DFT results

formula	symmetry	case	method	remark	result
Fe13Ge3	Pm-3m	-	DFT-LDA	-	density of states within about 0.4 eV of the Fermi level 1.087 states/eV per atom; spin polarisation near the Fermi level 10.27 %; largest spin moment on one atom 2.349 μB
Nb6SnGeC2	Amm2	-	r2SCAN meta-GGA	-	density of states within about 0.4 eV of the Fermi level 0.472 states/eV per atom; energy of mixing from Nb3SnC and Nb3GeC in the Cmcm structure 10.20 meV/atom
CoPtNi6	P-6m2, #187	neutral H(i) center, 24-atom cell	HSE06 hybrid DFT	doubtful: the cells may be in different spin or electronic states, so their differences needn't come from the stated change	density of states within about 0.4 eV of the Fermi level 0.233 states/eV per atom; spin polarisation near the Fermi level -17.97 %; net spin moment of the cell 24.04 μB; largest spin moment on one atom 2.262 μB
WMoSi3C5	R3m, #160	P(C) center (next to 1 Mo and 3 Si), 1 in 20	r2SCAN+SOC	doubtful: the average over energy may be far from the value at the Fermi level itself, and can even change the other way	density of states within about 0.4 eV of the Fermi level 0.351 states/eV per atom